F-43m CuBr(100) on I-42d ZnSnAs2(100), fit 3 / r2SCAN+rVV10 with HSE06 band edges (remark: not checked against measurements) / valence offset (film less substrate): -0.27 eV / conduction offset (film less substrate): 1.27 eV
CsPrHgSe3 (Cmcm) / r2SCAN+rVV10 / quadrupole coupling size (Hg): 180 MHz / highest NQR line (Hg): 90.9 MHz
AuKCs2O2 (P4_2/mnm, no. 136) / r2SCAN+rVV10 / field gradient Vzz (Au): -59.1 ×10²¹ V/m² / field gradient's asymmetry (Au): 0.01 / quadrupole coupling size (Au): 782 MHz / highest NQR line (Au): 391 MHz
BiSbS3 (C2/m) / r2SCAN+rVV10 and r2SCAN / electron polaron mass: 1.2 m_e